DFT results

* one Ag atom on free-standing pristine monolayer 1H-MoS2, at 6% biaxial tension, where it lands: r2SCAN+rVV10 (remark: the spin state depends on the k-mesh) m_Hirshfeld(Ag) 0.00 Bohr magnetons, total magnetic moment 1 Bohr magnetons